Computed values

With SevenNet-l3i5 (machine-learned potential), we obtain for hexagonal GaPt2Ag4Ge [P-6m2, no. 187] a polycrystalline shear modulus in the Voigt-Reuss-Hill approximation of 23.35 GPa, a Hill-averaged Young's modulus of 65.28 GPa, an elastic modulus C11 of 155.8 GPa, an elastic modulus C12 of 122.6 GPa, an elastic modulus C13 of 76.47 GPa and an elastic modulus C33 of 123.6 GPa.
With DFT (r2SCAN), we obtain for hexagonal SnTi [P63/mmc, no. 194] an atomic volume of 22.2 Å3/atom.